Calculated properties

1. CaIrInSn in Cmc2_1, external pressure of 2 GPa: HISS DOS near E_F (about ±0.2 eV) 0.352 states/eV per atom
2. PdAg in P2_1/m: optB88-vdW DOS near E_F (about ±0.2 eV) 0.448 states/eV per atom, average v_F 5.795 10⁵ m/s
3. PtTaBr6 in C2/m: BEEF-vdW DOS near E_F (about ±0.2 eV) 0.428 states/eV per atom
4. VCo6Ge in P4/mmm, under biaxial strain of -1.5% in the (001) plane: DFT (PBEsol) DOS near E_F (about ±0.2 eV) 1.210 states/eV per atom, spin polarization near the Fermi level -46.74 %, largest atomic spin magnetic moment 1.386 μB, strain energy E_s 3.407 meV per atom, ⟨σ_∥⟩ (tension positive) -3.508 GPa
5. MnFeGe in Pmmn, at 4 GPa: DFT (PBEsol) DOS near E_F (about ±0.2 eV) 0.606 states/eV per atom, spin polarization near the Fermi level -38.42 %, largest atomic spin magnetic moment 2.643 μB
6. TaNiGa in P-62m: TPSS DOS near E_F (about ±0.2 eV) 0.471 states/eV per atom
7. Cr3Mo3Ge2 in R32: r2SCAN meta-GGA DOS near E_F (about ±0.2 eV) 0.616 states/eV per atom
8. CrNi2Te4 in C2/m: optPBE-vdW DOS near E_F (about ±0.2 eV) 0.651 states/eV per atom, spin polarization near the Fermi level -0.48 %, largest atomic spin magnetic moment 2.388 μB
9. Co3Pt5 in P4/mmm: HSE12s DOS near E_F (about ±0.2 eV) 0.294 states/eV per atom, spin polarization near the Fermi level -15.18 %, largest atomic spin magnetic moment 2.559 μB
10. TiTa2Mo6 in P-31m: r2SCAN meta-GGA DOS near E_F (about ±0.2 eV) 0.667 states/eV per atom
11. Co3AgAl4 in Im-3m: PBEsol+SOC DOS near E_F (about ±0.2 eV) 0.520 states/eV per atom, largest atomic spin magnetic moment 0.407 μB, largest absolute orbital contribution to an atom's magnetic moment 0.024 μB
12. CrPdP in P-62m, magnetic moments in a 120° arrangement: DFT (PBEsol) DOS near E_F (about ±0.2 eV) 0.855 states/eV per atom, largest atomic spin magnetic moment 2.525 μB, relative energy (ferromagnetic start = 0) 148.7 meV per Cr atom